| Formula | Method | Remark | E$_{sub}$ (Ir from Ir(s), Co to FM Co(s)) [eV] |
|---|---|---|---|
| Ir in place of one Co atom 4.1 Å below the Al/Co-terminated CoAl(110) surface | RPBE on rescaled rev-vdW-DF2 geometries | the same calculation in rev-vdW-DF2 missed its lab check on pure metals | -0.67 |